Task: estimate the rev-vdW-DF2 result for the band of the Si-O stretch of OH bonded to Si (mixed with the bend of OH bonded to Si; motion of the slab's own bonds; 4 modes per cell) at the reacting site before the step O-H* + Ru(EtCp)(dmpd) → O-Ru(EtCp)* + Hdmpd (dmpd = 2,4-dimethylpentadienyl) on SiO2(101) (α-cristobalite, 4.9 single silanols/nm²) (1.6 nm² surface cell).
Answer: bond length averaged over the stretching bonds 1.644 Å

Task: estimate the r²SCAN+rVV10 result for the band of the Si-Cl stretch of Cl bonded to Si (mixed with the motion of the slab's own bonds; one mode per cell) at the reacting site before the step Cl* + H* → HCl(g) (with one atom from each of two neighbouring top atoms that aren't dimerised (SiH-Cl and SiH-H); each site atom also has an outer H) on (001) face of silicon (2×1 structure, rest of the surface covered with H) (2.4 nm² surface cell).
Answer: bond length averaged over the stretching bonds 2.072 Å and interatomic force constant along the bond axis, from the Cartesian Hessian 13.7 eV/Å²